Relaxed structures from a DFT study of these cases:
- interstitial N in Al3Hf (I4/mmm)
- interstitial N next to a vacancy of Hf in Al3Hf (I4/mmm)
- N on Al's site in Al3Hf (I4/mmm)
- interstitial N next to a vacancy of Al in Al3Hf (I4/mmm)

They can include metastable forms and reference structures, such as a clean host or a free molecule. Learned potentials proposed many of the starting structures, and made any amorphous part.

A periodic cell (Al191Hf64N), relaxed in r2SCAN:
256
Lattice="0 0 17.7043 0 15.692 8.8522 -15.692 0 8.8522" pbc="T T T"
Al -1.989 0.006 2.25
Al 0 1.998 2.254
Al -3.927 -0.001 4.442
Al 0 0 4.436
Hf -1.963 1.963 4.432
Al -3.927 3.925 4.437
Al 0 3.929 4.443
Al 0 7.846 4.425
Al -7.854 1.958 6.639
Al -3.925 1.96 6.639
Al 0 1.962 6.643
Al -5.889 3.923 6.638
Al -1.961 3.923 6.64
Al -3.925 5.886 6.638
Al 0 5.886 6.639
Al -1.962 7.848 6.638
Al 0 9.815 6.648
Hf -7.851 -0.001 8.848
Hf -3.926 -0.001 8.845
Al -9.813 1.958 8.847
Hf -3.925 3.923 8.848
Hf 0 3.926 8.846
Al -1.963 5.885 8.848
Al -1.961 9.806 8.846
Hf 0 11.763 8.846
Hf -11.791 0.001 8.851
Al -13.706 1.991 8.92
Al -5.888 1.961 8.851
Al -1.96 1.96 8.858
Hf -11.758 3.934 8.857
Hf -7.848 3.922 8.852
Al -9.802 5.889 8.852
Al -5.886 5.884 8.852
Hf -7.844 7.848 8.85
Hf -3.924 7.844 8.851
Hf 0 7.846 8.852
Hf -3.927 11.759 8.856
Al -1.97 13.714 8.931
Al -13.703 0.006 11.102
Al -9.807 0.001 11.065
Al -5.893 -0.001 11.055
Al -11.759 1.97 11.074
Al -7.847 1.961 11.063
Al -3.926 1.965 11.053
Al 0 1.952 11.065
Al -13.722 3.936 11.074
Al -9.802 3.927 11.067
Al -5.888 3.922 11.062
Al -1.966 3.925 11.052
Al -11.764 5.892 11.067
Al -7.844 5.886 11.064
Al -3.924 5.885 11.062
Al 0 5.892 11.056
Al -9.805 7.848 11.064
Al -5.884 7.845 11.064
Al -1.964 7.842 11.065
Al -7.844 9.807 11.063
Al -3.927 9.803 11.063
Al 0 9.796 11.069
Al -5.886 11.765 11.064
Al -1.959 11.751 11.067
Al -3.931 13.727 11.069
Al 0 13.702 11.097
Al -3.921 -0.001 13.2
Al 0 3.921 13.189
Al -11.765 -0.001 13.294
Al -7.841 -0.001 13.278
Hf -13.729 1.963 13.284
Hf -9.801 1.961 13.28
Hf -5.879 1.961 13.276
Hf -1.978 1.977 13.253
Al -11.765 3.925 13.29
Al -7.844 3.923 13.279
Al -3.928 3.928 13.27
Hf -13.728 5.888 13.28
Hf -9.806 5.888 13.279
Hf -5.885 5.885 13.277
Hf -1.962 5.879 13.277
Al -7.845 7.846 13.276
Al -3.923 7.844 13.276
Al 0 7.841 13.279
Al -11.77 7.85 13.282
Hf -9.803 9.805 13.276
Hf -5.885 9.807 13.276
Hf -1.962 9.803 13.279
Al -11.765 11.759 13.271
Al -7.847 11.769 13.276
Al -3.924 11.768 13.286
Al 0 11.763 13.299
Hf -5.889 13.73 13.277
Hf -1.961 13.728 13.282
Al -11.767 1.96 15.491
Al -7.838 1.958 15.491
Al -3.904 1.97 15.496
Al 0 2.064 15.463
Al -13.731 3.923 15.492
Al -9.803 3.923 15.49
Al -5.886 3.924 15.491
Al -1.988 3.926 15.497
Al -11.767 5.886 15.491
Al -7.846 5.885 15.491
Al -3.931 5.893 15.492
Al 0 5.865 15.491
Al -13.73 7.848 15.49
Al -9.81 7.849 15.49
Al -5.886 7.848 15.491
Al -1.96 7.841 15.494
Al -11.778 9.815 15.488
Al -7.846 9.808 15.489
Al -3.923 9.805 15.491
Al 0 9.802 15.495
Al -13.738 11.794 15.496
Al -9.808 11.765 15.488
Al -5.888 11.769 15.489
Al -1.96 11.767 15.492
Al -11.793 13.712 15.485
Al -7.854 13.732 15.489
Al -3.923 13.73 15.49
Al 0 13.728 15.495
Al -9.833 15.69 15.49
Al -5.89 15.69 15.491
Al -1.961 15.689 15.494
N 0 0.048 15.637
Hf -11.766 -0.001 17.698
Hf -7.841 -0.001 17.7
Hf -3.901 0.001 17.703
Hf 0 0.026 17.683
Al -13.732 1.96 17.71
Al -9.804 1.961 17.703
Al -5.879 1.958 17.7
Hf -11.767 3.923 17.701
Hf -7.844 3.922 17.704
Hf -3.934 3.934 17.709
Hf 0 3.912 17.705
Al -13.729 5.885 17.7
Al -9.806 5.884 17.704
Al -5.89 5.889 17.704
Al -1.962 5.884 17.704
Hf -11.768 7.844 17.703
Hf -7.848 7.848 17.702
Hf -3.926 7.846 17.703
Hf 0 7.843 17.703
Al -13.731 9.806 17.699
Al -9.808 9.805 17.698
Al -5.888 9.808 17.703
Al -1.961 9.805 17.712
Hf -11.765 11.759 17.708
Hf -7.852 11.769 17.701
Hf -3.924 11.767 17.699
Hf 0 11.765 17.705
Al -9.817 13.733 17.7
Al -5.888 13.729 17.703
Al -1.96 13.729 17.709
Hf 0 15.69 17.708
Al -1.986 1.991 17.772
Al -13.722 13.714 17.783
Al -9.799 -0.001 19.907
Al -5.885 0.001 19.918
Al -11.766 1.965 19.905
Al -7.845 1.961 19.915
Al -3.933 1.97 19.926
Al -13.726 3.925 19.904
Al -9.804 3.922 19.914
Al -5.89 3.927 19.919
Al -1.97 3.936 19.926
Al -11.768 5.885 19.914
Al -7.848 5.886 19.916
Al -3.928 5.892 19.919
Al 0 5.887 19.92
Al -13.728 7.842 19.917
Al -9.808 7.845 19.916
Al -5.887 7.848 19.916
Al -1.961 7.845 19.915
Al -11.765 9.803 19.916
Al -7.848 9.807 19.915
Al -3.923 9.807 19.915
Al 0 9.808 19.92
Al -13.733 11.751 19.919
Al -9.806 11.765 19.916
Al -5.89 11.767 19.912
Al -1.959 11.769 19.919
Al -11.761 13.727 19.921
Al -7.849 13.73 19.914
Al -3.932 13.723 19.899
Al 0 13.728 19.922
Al -1.956 15.686 19.918
Al -11.771 -0.001 22.052
Al -7.851 -0.001 22.13
Hf -13.714 1.977 22.106
Hf -9.813 1.961 22.128
Hf -5.891 1.961 22.132
Al -11.764 3.928 22.123
Al -7.848 3.923 22.132
Hf -13.73 5.879 22.129
Hf -9.807 5.885 22.129
Hf -5.886 5.888 22.131
Hf -1.964 5.888 22.132
Al -11.769 7.844 22.128
Al -7.847 7.846 22.129
Al -3.922 7.85 22.134
Hf -13.73 9.803 22.131
Hf -9.807 9.807 22.129
Hf -5.889 9.805 22.128
Hf -1.954 9.811 22.13
Al -11.768 11.768 22.138
Al -7.845 11.769 22.128
Al -3.927 11.759 22.123
Hf -13.731 13.728 22.134
Hf -9.803 13.73 22.129
Hf -5.878 13.729 22.126
Hf -1.989 13.715 22.107
Al 0 11.794 22.25
Al 0 15.669 22.438
Al -11.788 1.97 24.349
Al -13.704 3.926 24.349
Al -9.806 3.924 24.343
Al -11.761 5.893 24.344
Al -7.846 5.885 24.343
Al -13.732 7.841 24.346
Al -9.806 7.848 24.343
Al -5.882 7.849 24.342
Al -11.769 9.805 24.343
Al -7.846 9.808 24.341
Al -3.914 9.815 24.34
Al -13.732 11.767 24.344
Al -9.804 11.769 24.341
Al -5.884 11.765 24.34
Al -1.954 11.794 24.348
Al -11.769 13.73 24.342
Al -7.838 13.732 24.341
Al -3.899 13.712 24.337
Al -1.989 15.65 24.342
Al -13.731 15.689 24.346
Al -9.802 15.69 24.343
Al -5.859 15.69 24.342
Al -13.73 5.884 26.556
Hf -11.766 7.846 26.555
Al -13.731 9.805 26.564
Al -9.804 9.808 26.555
Al -5.884 9.805 26.55
Hf -11.768 11.767 26.552
Hf -7.84 11.769 26.553
Al -13.732 13.729 26.561
Al -9.804 13.729 26.555
Al -5.875 13.733 26.552
Al -13.731 7.845 28.767
Al -11.769 9.807 28.767
Al -13.733 11.769 28.771
Al -9.802 11.767 28.764
Al -11.76 13.723 28.751
Al -7.843 13.73 28.766
Al -13.736 15.686 28.77
Hf -13.738 9.811 30.982
Hf -13.703 13.715 30.959
Hf -9.814 13.729 30.978
Al -13.703 15.65 33.194

A periodic cell (Al191Hf64N), relaxed in r2SCAN:
256
Lattice="0 0 17.7043 0 15.692 8.8522 -15.692 0 8.8522" pbc="T T T"
Al 0 1.96 2.214
Al -7.84 0.005 4.425
Al -3.922 -0.001 4.422
Hf -5.879 1.968 4.426
Hf -1.958 1.959 4.428
Al -3.914 3.929 4.428
Al 0 3.926 4.424
Hf -1.953 5.896 4.429
Al -9.791 0.014 6.638
Al -5.886 0.002 6.635
Al -1.961 0 6.643
Al -7.839 1.972 6.639
Al -3.92 1.964 6.638
Al 0 1.959 6.646
Al -5.879 3.93 6.639
Al -1.957 3.922 6.641
Al -3.916 5.887 6.642
Al 0 5.891 6.643
Al -1.965 7.855 6.643
Al 0 9.806 6.679
Hf -3.94 0.006 8.844
Al -5.891 1.97 8.843
Hf 0 11.783 8.828
Hf -11.754 0.001 8.859
Hf -7.848 0.006 8.85
Al -13.727 1.954 8.873
Al -9.807 1.969 8.857
Al -1.961 1.953 8.854
Hf -11.773 3.926 8.855
Hf -7.849 3.929 8.852
Hf -3.919 3.921 8.854
Hf 0 3.917 8.857
Al -9.811 5.886 8.854
Al -5.881 5.883 8.854
Al -1.959 5.883 8.854
Hf -7.843 7.84 8.852
Hf -3.919 7.843 8.855
Hf 0 7.85 8.858
Al -5.885 9.8 8.857
Al -1.965 9.815 8.873
Hf -3.938 11.768 8.859
Al -2.014 0.006 11.04
Al -9.806 0.002 11.069
Al -5.905 0.013 11.06
Al 0 1.928 11.082
Al -11.772 1.963 11.068
Al -7.856 1.972 11.063
Al -3.938 1.969 11.065
Al -13.733 3.927 11.07
Al -9.816 3.931 11.067
Al -5.887 3.928 11.064
Al -1.958 3.908 11.068
Al -11.778 5.892 11.068
Al -7.846 5.885 11.067
Al -3.914 5.877 11.068
Al 0 5.876 11.068
Al -9.805 7.841 11.064
Al -5.876 7.838 11.067
Al -1.959 7.842 11.07
Al -7.836 9.797 11.063
Al -3.92 9.806 11.068
Al 0 9.809 11.067
Al -5.886 11.767 11.069
Al -1.957 11.775 11.055
Al -3.92 13.731 11.062
Al 0 13.731 11.052
Al -1.957 15.686 11.055
Al -11.77 -0.001 13.274
Al -7.852 0.005 13.278
Al -3.986 0.043 13.265
Hf -1.951 1.919 13.283
Hf -13.734 1.959 13.28
Hf -9.813 1.968 13.279
Hf -5.911 1.985 13.277
Al -11.778 3.929 13.28
Al -7.857 3.935 13.278
Al -3.914 3.91 13.284
Al 0 3.895 13.271
Hf -13.739 5.896 13.281
Hf -9.816 5.891 13.28
Hf -5.876 5.878 13.28
Hf -1.953 5.873 13.281
Al -7.835 7.834 13.278
Al -3.914 7.84 13.28
Al 0 7.843 13.276
Al -11.778 7.859 13.284
Hf -9.781 9.784 13.277
Hf -5.879 9.801 13.279
Hf -1.958 9.81 13.28
Al -11.706 11.726 13.265
Al -7.84 11.764 13.278
Al -3.922 11.77 13.274
Al 0 11.772 13.276
Hf -9.803 13.731 13.274
Hf -5.883 13.731 13.278
Hf -1.96 13.731 13.276
Al 0 15.689 13.276
Al -13.731 0 15.495
Al -9.806 0.002 15.487
Al -5.901 0.014 15.49
Al -11.772 1.964 15.49
Al -7.853 1.972 15.492
Al -3.929 1.963 15.49
Al 0 1.963 15.531
Al -13.735 3.922 15.494
Al -9.813 3.93 15.491
Al -5.885 3.929 15.494
Al -1.965 3.914 15.495
Al -11.776 5.887 15.494
Al -7.846 5.885 15.491
Al -3.916 5.882 15.494
Al 0 5.878 15.495
Al -9.807 7.84 15.494
Al -5.879 7.839 15.491
Al -1.957 7.847 15.494
Al -13.727 7.855 15.495
Al -11.763 9.806 15.49
Al -7.839 9.797 15.492
Al -3.92 9.805 15.49
Al 0 9.81 15.498
Al -13.662 11.771 15.527
Al -9.791 11.755 15.49
Al -5.886 11.767 15.487
Al -1.961 11.769 15.495
Al -11.723 13.731 15.502
Al -7.846 13.731 15.49
Al -3.927 13.731 15.488
Al 0 13.731 15.499
Al -13.725 13.731 17.617
Hf -11.752 0.006 17.696
Hf -7.844 0.006 17.702
Hf -3.938 0.001 17.711
Al -13.731 1.953 17.707
Al -9.801 1.97 17.695
Al -5.885 1.969 17.709
Al -1.965 1.954 17.725
Hf -11.773 3.921 17.706
Hf -7.843 3.929 17.704
Hf -3.919 3.926 17.707
Hf 0 3.919 17.71
Al -13.733 5.883 17.707
Al -9.811 5.883 17.706
Al -5.881 5.886 17.706
Al -1.959 5.886 17.707
Hf -11.773 7.843 17.707
Hf -7.849 7.84 17.704
Hf -3.919 7.848 17.706
Hf 0 7.852 17.709
Al -13.727 9.815 17.725
Al -9.807 9.8 17.709
Al -5.891 9.799 17.695
Al -1.961 9.816 17.707
Hf -11.754 11.768 17.711
Hf -7.848 11.763 17.702
Hf -3.94 11.763 17.696
Hf 0 11.784 17.734
Al -9.799 13.731 17.716
Al -5.895 13.731 17.694
Al -1.987 13.731 17.686
Hf 0 15.677 17.734
Al -13.678 0.006 19.893
Al -9.787 0.013 19.912
Al -5.886 0.002 19.922
Al -11.754 1.969 19.918
Al -7.836 1.972 19.915
Al -3.92 1.963 19.92
Al -13.734 3.908 19.92
Al -9.805 3.928 19.916
Al -5.876 3.931 19.919
Al -1.959 3.927 19.922
Al -11.778 5.877 19.92
Al -7.846 5.885 19.92
Al -3.914 5.892 19.92
Al 0 5.893 19.92
Al -13.733 7.842 19.922
Al -9.816 7.838 19.919
Al -5.887 7.841 19.916
Al -1.958 7.861 19.92
Al -11.772 9.806 19.92
Al -7.856 9.797 19.915
Al -3.938 9.8 19.918
Al 0 9.841 19.934
Al -13.735 11.775 19.908
Al -9.806 11.767 19.922
Al -5.905 11.756 19.912
Al -2.014 11.763 19.893
Al -11.772 13.731 19.914
Al -7.847 13.731 19.915
Al -3.969 13.731 19.886
Al 0 13.731 19.887
Al -13.735 15.686 19.908
N 0 13.731 21.942
Al -11.706 0.043 22.117
Hf -13.741 1.919 22.136
Hf -9.781 1.985 22.129
Al -11.778 3.91 22.137
Al -7.835 3.935 22.13
Hf -13.739 5.873 22.134
Hf -9.816 5.878 22.132
Hf -5.876 5.891 22.132
Al -11.778 7.84 22.133
Al -7.857 7.834 22.13
Al -3.914 7.859 22.137
Al 0 7.874 22.123
Hf -13.734 9.81 22.132
Hf -9.813 9.801 22.131
Hf -5.911 9.784 22.129
Hf -1.951 9.85 22.136
Al -3.986 11.726 22.117
Al -11.77 11.77 22.126
Al -7.852 11.764 22.13
Hf -13.732 13.731 22.128
Hf -9.809 13.731 22.13
Hf -5.889 13.731 22.126
Hf -2.088 13.731 22.113
Al 0 11.829 22.463
Al 0 15.632 22.463
Al -11.763 1.963 24.343
Al -13.727 3.914 24.347
Al -9.807 3.929 24.346
Al -11.776 5.882 24.346
Al -7.846 5.884 24.343
Al -13.735 7.847 24.346
Al -9.813 7.839 24.344
Al -5.885 7.84 24.346
Al -11.772 9.805 24.343
Al -7.853 9.797 24.344
Al -3.929 9.806 24.343
Al -13.731 11.769 24.347
Al -9.806 11.767 24.339
Al -5.901 11.755 24.342
Al -11.765 13.731 24.34
Al -7.846 13.731 24.343
Al -2.03 11.771 24.379
Al -3.969 13.731 24.354
Al -2.03 15.69 24.379
Al -9.801 9.799 26.547
Hf -11.752 11.763 26.548
Al -13.705 13.731 26.539
Al -9.797 13.731 26.546
Al -1.967 13.731 26.469
Hf 0 15.678 26.533
Al -13.733 5.886 26.559
Hf -11.773 7.848 26.558
Al -13.731 9.816 26.559
Hf -7.844 11.763 26.555
Al -5.893 13.731 26.568
Al -13.678 11.763 28.745
Al -11.723 13.731 28.738
Al -13.734 7.861 28.772
Al -11.754 9.8 28.77
Al -9.787 11.756 28.764
Al -7.845 13.731 28.767
Hf -13.741 9.85 30.988
Hf -13.604 13.731 30.965
Al -13.662 15.69 33.231
